Calculated properties

crystal & space group & method & result \\
\hline
RaGa2Sb2O7 & R32 & DFT (r2SCAN) & electron effective mass 1.00 m_e \\
potassium strontium rhodium oxide (K3Sr2RhO6) & C2/m, #12 & r2SCAN shifted to the HSE06 gap & refractive index at long wavelengths 2.23; electronic permittivity 4.97; refractive index at 589 nm 1.79; birefringence at long wavelengths 0.331; birefringence at 589 nm 1.390; onset of direct absorption at 1 per μm 1.71 eV \\